Calculated properties

Ag₂F₂SSeSr₂ (Pmma) | r2SCAN+rVV10 | crystallographic density Dx 5.85 g/cm³ | E_hull (compound itself excluded from the hull) 4 meV/atom | atomisation energy per atom 4.51 eV per atom
AsNdSe (P2₁/m) | r2SCAN+rVV10 | crystallographic density Dx 6.84 g/cm³ | Fermi-level density of states 0.014 per eV per atom
MgSnO3 (P-31c) | r2SCAN meta-GGA | crystallographic density Dx 5.47 g/cm³ | E_hull (compound itself excluded from the hull) 95 meV/atom | atomisation energy per atom 4.92 eV per atom
La₂O₃ (lanthanum oxide) (P4̄m2) | r2SCAN meta-GGA | crystallographic density Dx 5.79 g/cm³ | atomisation energy per atom 6.80 eV per atom; vs measured: La2O3 (P-3m1): density = 6.51 g/cm³ (approximate), cohesive energy = 7.0141 eV per atom (0 K)
SeSi₅Zr₄ (Cmcm) | r2SCAN meta-GGA | crystallographic density Dx 5.49 g/cm³ | E_hull (compound itself excluded from the hull) 12 meV/atom | atomisation energy per atom 5.80 eV per atom | Fermi-level density of states 0.28 per eV per atom
CsIn₂KSb₂Te₂ (P1̄) | r2SCAN+rVV10 | crystallographic density Dx 4.80 g/cm³ | E_hull (compound itself excluded from the hull) 44 meV/atom | atomisation energy per atom 2.86 eV per atom
GaIn₃Pd₃Rh (P4/nmm) | r2SCAN meta-GGA | crystallographic density Dx 10.55 g/cm³ | E_hull (compound itself excluded from the hull) 64 meV/atom | atomisation energy per atom 4.02 eV per atom | Fermi-level density of states 0.43 per eV per atom
CTaW (P4/nmm) | r2SCAN meta-GGA | crystallographic density Dx 16.28 g/cm³ | atomisation energy per atom 8.31 eV per atom | Fermi-level density of states 0.186 per eV per atom
Al₃NiO₁₀Si₂ (Pca2₁) | r2SCAN meta-GGA | crystallographic density Dx 3.51 g/cm³ | E_hull (compound itself excluded from the hull) 38 meV/atom | atomisation energy per atom 6.14 eV per atom
BiHgPd₄Zn₂ (I4/mmm) | r2SCAN meta-GGA | crystallographic density Dx 12.03 g/cm³ | E_hull (compound itself excluded from the hull) 98 meV/atom | atomisation energy per atom 3.10 eV per atom | Fermi-level density of states 0.43 per eV per atom
CuO₂Pt (Pmna) | r2SCAN meta-GGA | crystallographic density Dx 10.24 g/cm³ | E_hull (compound itself excluded from the hull) -33 meV/atom | atomisation energy per atom 4.49 eV per atom
zinc-blende calcium telluride | r2SCAN meta-GGA | crystallographic density Dx 3.14 g/cm³ | atomisation energy per atom 3.82 eV per atom; vs measured: CaTe (B1, Fm-3m): density = 4.33 g/cm³; CaTe (Fm-3m): cohesive energy = 662 kJ/mol, or 3.43 eV per atom (heats of formation)
SZnZr (P4/nmm) | HSE06 hybrid DFT | crystallographic density Dx 5.86 g/cm³ | E_hull (compound itself excluded from the hull) 276 meV/atom
IrNi₂Pt (R3̄m) | r2SCAN meta-GGA | crystallographic density Dx 16.12 g/cm³ | E_hull (compound itself excluded from the hull) 40 meV/atom | atomisation energy per atom 5.57 eV per atom | Fermi-level density of states 0.77 per eV per atom
BiNY₂ (Cmcm) | r2SCAN meta-GGA | crystallographic density Dx 6.86 g/cm³ | atomisation energy per atom 5.22 eV per atom | Fermi-level density of states 0.108 per eV per atom
C₄LaNb₄ (I4/m) | r2SCAN meta-GGA | crystallographic density Dx 7.20 g/cm³ | E_hull (compound itself excluded from the hull) 29 meV/atom | atomisation energy per atom 7.26 eV per atom | Fermi-level density of states 0.42 per eV per atom
pyrochlore bismuth iridate | r2SCAN meta-GGA | crystallographic density Dx 11.01 g/cm³ | E_hull (compound itself excluded from the hull) -9 meV/atom | atomisation energy per atom 4.63 eV per atom | Fermi-level density of states 0.37 per eV per atom
K₃Mn₂O₈Si₂ (P4̄) | r2SCAN+U | crystallographic density Dx 3.03 g/cm³ | E_hull (compound itself excluded from the hull) 64 meV/atom
As₁₂Ga₁₄InSb₃ (I4̄) | r2SCAN+rVV10 | crystallographic density Dx 5.44 g/cm³ | E_hull (compound itself excluded from the hull) 20 meV/atom | atomisation energy per atom 3.38 eV per atom
MgN₂Ti (P4/mmm) | r2SCAN meta-GGA | crystallographic density Dx 4.34 g/cm³ | E_hull (compound itself excluded from the hull) 139 meV/atom | atomisation energy per atom 5.42 eV per atom | Fermi-level density of states 0.10 per eV per atom
AlCoSi (F4̄3m) | r2SCAN meta-GGA | crystallographic density Dx 4.67 g/cm³ | E_hull (compound itself excluded from the hull) 106 meV/atom | atomisation energy per atom 4.65 eV per atom | Fermi-level density of states 0.62 per eV per atom
Cd21PtSe22 (P-1) | HSE06 hybrid DFT | crystallographic density Dx 6.90 g/cm³ | E_hull (compound itself excluded from the hull) 158 meV/atom
O₄PtW (P1̄) | r2SCAN+U | crystallographic density Dx 9.53 g/cm³ | E_hull (compound itself excluded from the hull) 153 meV/atom
Ba₂PdSi (P2₁/m) | r2SCAN meta-GGA | crystallographic density Dx 5.36 g/cm³ | E_hull (compound itself excluded from the hull) 29 meV/atom | atomisation energy per atom 3.81 eV per atom | Fermi-level density of states 0.21 per eV per atom
Fe4Ge2B (I4/mcm) | r2SCAN meta-GGA | crystallographic density Dx 7.51 g/cm³ | atomisation energy per atom 4.72 eV per atom | Fermi-level density of states 0.542 per eV per atom
Nb₆O (C2/m) | r2SCAN meta-GGA | crystallographic density Dx 8.28 g/cm³ | E_hull (compound itself excluded from the hull) 12 meV/atom | atomisation energy per atom 6.54 eV per atom | Fermi-level density of states 0.62 per eV per atom
CLa₂Si (Cmcm) | r2SCAN meta-GGA | crystallographic density Dx 5.57 g/cm³ | E_hull (compound itself excluded from the hull) 214 meV/atom | atomisation energy per atom 5.40 eV per atom | Fermi-level density of states 0.41 per eV per atom
PbO₂ (lead dioxide) (R3̄m) | r2SCAN meta-GGA | crystallographic density Dx 9.75 g/cm³ | atomisation energy per atom 3.69 eV per atom | Fermi-level density of states 0.009 per eV per atom; vs measured: PbO2 (P42/mnm): cohesive energy = 232 kcal/mol; PbO2 (plattnerite, P42/mnm): density = 9.63 g/cm³ (calculated from X-ray cell)
Al₄HPd₈Zn₄ (P4mm), no spin | r2SCAN meta-GGA | crystallographic density Dx 8.87 g/cm³ | atomisation energy per atom 3.89 eV per atom | Fermi-level density of states 0.343 per eV per atom
Ga₄Zr (P4/mmm), no spin | r2SCAN meta-GGA | crystallographic density Dx 6.97 g/cm³ | atomisation energy per atom 3.79 eV per atom | Fermi-level density of states 0.328 per eV per atom
SrSO₄ (strontium sulfate) (P2₁/c) | r2SCAN meta-GGA | crystallographic density Dx 3.82 g/cm³ | E_hull (compound itself excluded from the hull) -327 meV/atom | atomisation energy per atom 5.11 eV per atom; vs measured: SrSO4 (Pnma): density = 3.96 g/cm³ (288 to 298 K)
Ba₄BrTe₃ (I4/mmm) | r2SCAN+rVV10 | crystallographic density Dx 5.10 g/cm³ | E_hull (compound itself excluded from the hull) 4 meV/atom | atomisation energy per atom 4.31 eV per atom | Fermi-level density of states 0.30 per eV per atom